Calculated properties

At the B3LYP-D4/C-PCM level, the first intermediate in the aqueous cleavage of the Si-Si bond of SiH2-SiH2 in the ring SiH2(SiH2)4 (a cluster model of amorphous silicon) by OH⁻ (3 further explicit waters, etchant at 1 mol/L, associative path; at this point: adduct) shows a distance between the central Si and the leaving Si of 2.352 Å, a new Si–O bond length of 1.877 Å and a ∠(new bond, bond to LG) of 96 degrees. According to B3LYP-D4/C-PCM, the second transition state in the aqueous oxidation of the Si-Si bond of Si(OH)3-SiH(SiH3)2 (a cluster model of silicon) by peracetic acid (3 further explicit waters, etchant at 1 mol/L, multistep oxidation; at this point: H transfer) has a distance between the central Si and the leaving Si of 2.365 Å and an imaginary frequency magnitude of 583 cm^-1. According to B3LYP-D4/C-PCM, TS2 for aqueous F⁻ cleavage of the Si-Si bond of Si(OH)3-SiH2SiH3 (silicon cluster model) (3 further explicit waters, etchant at 1 mol/L, associative path; at this point: Si-Si breaks) has a distance between the central Si and the leaving Si of 3.015 Å and an imaginary frequency magnitude of 104 cm^-1. According to B3LYP-D4/C-PCM, the first TS in HF2⁻-mediated Si-Si bond cleavage of the silicon cluster Si(OH)3-SiH2SiH3 in water (3 further explicit waters, etchant at 1 mol/L, associative path; at this point: Si-F forms) has a distance between the central Si and the leaving Si of 2.328 Å, an imaginary frequency magnitude of 144 cm^-1, a forming Si–F bond distance of 2.329 Å and an entering group–reaction centre–leaving group angle of 76 degrees. According to B3LYP-D4/C-PCM, the first transition structure for solution-phase (water) oxidation of the Si–Si linkage of Si(SiH3)F2–SiH3, a silicon cluster model, by H2O2 (2 further explicit waters, etchant at 1 mol/L, multistep oxidation; at this point: Si-O forms and H transfer) has a distance between the central Si and the leaving Si of 2.361 Å, an imaginary frequency magnitude of 352 cm^-1, a forming Si–O bond distance of 1.936 Å and an entering group–reaction centre–leaving group angle of 87 degrees. At the B3LYP-D4/C-PCM level, the second transition state in the aqueous cleavage of the Si-Si bond of SiF3-Si(OH)3 (a cluster model of silicon) by water (3 further explicit waters, in pure water, associative path; at this point: Si-Si breaks and H transfer) shows a distance between the central Si and the leaving Si of 3.272 Å and an imaginary frequency magnitude of 127 cm^-1. At the B3LYP-D4/C-PCM level, the second transition state in the aqueous oxidation of the Si-Si bond of SiF-Si at a corner of a ten-atom cage cut from silicon and capped with H, as on a (111) face (a cluster model of silicon) by H2O2 with NH3 (3 further explicit waters, etchant at 1 mol/L, its parts already together, multistep oxidation; at this point: Si-O forms, Si-Si breaks, O-O breaks and H transfer) shows a distance between the central Si and the leaving Si of 2.505 Å and an imaginary frequency magnitude of 388 cm^-1. At the B3LYP-D4/C-PCM level, the second transition state in the aqueous oxidation of the Si-Si bond of SiH3-SiH3 (a cluster model of silicon) by HO2⁻ (2 further explicit waters, etchant at 1 mol/L, multistep oxidation; at this point: Si-O forms, Si-Si breaks and O-O breaks) shows a distance between the central Si and the leaving Si of 2.460 Å, an imaginary frequency magnitude of 531 cm^-1, a forming Si–O bond distance of 2.517 Å and an entering group–reaction centre–leaving group angle of 42 degrees.